ZnInGaO4 [R3m], Sr on Ga's site, ordered model, charge -1 by PBEsol (partly with r²SCAN force constants) + T-matrix (remark: not checked against measurements; the defect's scattering is probably a little low; a charged defect's resonance can depend on the cell's size; the real, disordered material conducts heat much less well) => lowest resonant phonon-scattering frequency, sharp or broad, from the scattering phase shifts 2.0 THz
alpha-alumina [R$\bar{3}$c], carbon on the oxygen site, charge state 0, 2 unpaired spins by PBEsol (partly with r²SCAN force constants) + T-matrix (remark: not checked against measurements; leaves out scattering by the defect's spin or reorientation) => lowest resonant phonon-scattering frequency, sharp or broad, from the scattering phase shifts 8.4 THz
4H-silicon carbide, interstitial platinum atom, 4H structure, charge-neutral by HSE06 (partly with r²SCAN force constants) + T-matrix (remark: not checked against measurements; from a small supercell, whose images affect the defect strongly) => lowest resonant phonon-scattering frequency, sharp or broad, from the scattering phase shifts 2.8 THz
cubic carbon [Fd$\bar{3}$m], substitutional beryllium, net charge: +1, number of unpaired electrons: 3 by HSE06 (partly with r²SCAN force constants) + T-matrix (remark: not checked against measurements; leaves out scattering by the defect's spin or reorientation; from a small supercell, whose images affect the defect strongly) => lowest resonant phonon-scattering frequency, sharp or broad, from the scattering phase shifts 15 THz
zinc-blende Ge$_{0.5}$Si$_{0.5}$, platinum on the germanium site, ordered host, defect in charge state 0 by PBEsol (partly with r²SCAN force constants) + T-matrix (remark: not checked against measurements; rough, as its electronic state depends on the k-points; the real, disordered material conducts heat much less well; rough, as an atom is too loosely held to be harmonic; the force constants are rough) => lowest resonant phonon-scattering frequency, sharp or broad, from the scattering phase shifts 0.66 THz
gallium arsenide, gadolinium on the gallium site, neutral charge state by r²SCAN + T-matrix (remark: not checked against measurements) => lowest resonant phonon-scattering frequency, sharp or broad, from the scattering phase shifts 1.3 THz
aluminum nitride, ruthenium on the aluminum site, net charge: -2, number of unpaired electrons: 3 by PBEsol (partly with r²SCAN force constants) + T-matrix (remark: not checked against measurements; the defect's scattering is probably a little low; a charged defect's resonance can depend on the cell's size; leaves out scattering by the defect's spin or reorientation) => lowest resonant phonon-scattering frequency, sharp or broad, from the scattering phase shifts 2.7 THz
rutile tin dioxide [P4$_2$/mnm], chromium on the tin site, charge state 0, 2 unpaired spins by HSE06 (partly with r²SCAN force constants) + T-matrix (remark: not checked against measurements; leaves out scattering by the defect's spin or reorientation) => lowest resonant phonon-scattering frequency, sharp or broad, from the scattering phase shifts 4.2 THz
monoclinic gallium oxide, antimony on the gallium site, octahedrally coordinated Ga site, q = +2 by r²SCAN + T-matrix (remark: not checked against measurements; the defect's scattering is probably a little low; a charged defect's resonance can depend on the cell's size) => lowest resonant phonon-scattering frequency, sharp or broad, from the scattering phase shifts 4.6 THz
beta-Si3N4 [P63/m], interstitial O, charge -2 by HSE06 (partly with r²SCAN force constants) + T-matrix (remark: not checked against measurements; the defect's scattering is probably a little low; a charged defect's resonance can depend on the cell's size; this method makes the pure crystal's conductivity far too high) => lowest resonant phonon-scattering frequency, sharp or broad, from the scattering phase shifts 6.3 THz